Calculated properties

r2SCAN+rVV10 predicts that AcScS3 (Pnma) has a mass density of 5.17 g/cm^3, a signed distance to the hull of all other phases (positive above) of -53 meV per atom and a cohesive energy of 5.91 eV atom⁻¹. r2SCAN+rVV10 gives NbSiBr8 (P-1) (treated as non-magnetic) a mass density of 3.70 g/cm^3 and a cohesive energy of 3.29 eV atom⁻¹. r2SCAN+rVV10 predicts that Au2NaKSe2 (P2_1/m) has a mass density of 6.49 g/cm^3, a signed distance to the hull of all other phases (positive above) of 18 meV per atom and a cohesive energy of 3.25 eV atom⁻¹. r²SCAN gives melilite-type CuBa2Ge2O7 a mass density of 5.03 g/cm^3, a signed distance to the hull of all other phases (positive above) of 29 meV per atom and a cohesive energy of 5.15 eV atom⁻¹.